Calculated properties

Crystal, Space group, Case, Method, Result
cristobalite-type BAsO4, I-4, -, PET-OMAD-S (machine-learned potential), elastic constant C44 52.28 GPa; ν (Hill average) 0.181; aggregate compressional wave velocity V_P 5.630 km s⁻¹; aggregate shear-wave velocity V_S 3.514 km s⁻¹; θ_D^el 508.8 K
3R-CaSi2, -, -, PET-OMAD-S (machine-learned potential), elastic constant C44 44.56 GPa; ν (Hill average) 0.212; aggregate compressional wave velocity V_P 7.058 km s⁻¹; aggregate shear-wave velocity V_S 4.267 km s⁻¹; θ_D^el 502.2 K
HfNbC2, P-6m2, -, GGA-PBEsol, "elastic constant C44 -5.53 GPa; ħω_p (directional average) 4.130 eV; bare in-plane plasma frequency ω_p,ab 4.298 eV; Drude plasma frequency for light polarized along c 3.770 eV; direction-averaged ρλ 10.05 10⁻¹⁶ Ω m²; ρλ perpendicular to the c-axis 9.184 10⁻¹⁶ Ω m²"
CsCl-type LaCd, Pm-3m, under 1 GPa, GGA-PBEsol, elastic constant C44 38.25 GPa; ν (Hill average) 0.347
fluorite-type LuH2, -, -, PBE+D3(BJ), elastic constant C44 81.69 GPa; ħω_p (directional average) 5.140 eV; direction-averaged ρλ 13.77 10⁻¹⁶ Ω m²; ν (Hill average) 0.229; aggregate compressional wave velocity V_P 4.369 km s⁻¹; aggregate shear-wave velocity V_S 2.591 km s⁻¹
CsCl-type LuAu, -, -, GGA-PBEsol, elastic constant C44 48.30 GPa; ν (Hill average) 0.335; aggregate compressional wave velocity V_P 3.326 km s⁻¹; aggregate shear-wave velocity V_S 1.657 km s⁻¹; θ_D^el 200.7 K
antifluorite Li2Se, -, -, GGA-PBEsol, elastic constant C44 28.62 GPa; ν (Hill average) 0.196; aggregate compressional wave velocity V_P 4.935 km s⁻¹; aggregate shear-wave velocity V_S 3.034 km s⁻¹; θ_D^el 384.3 K
TiRe, Pm-3m, -, GGA-PBEsol, elastic constant C44 76.49 GPa; ν (Hill average) 0.345; aggregate compressional wave velocity V_P 5.248 km s⁻¹; aggregate shear-wave velocity V_S 2.550 km s⁻¹; θ_D^el 348.8 K